Formula & Symmetry & Functional & Remark & Electron effective mass [electron masses] \\
\hline
NaLiTa2O4 & P-3m1 & DFT (PBE) & doubtful & 0.80 \\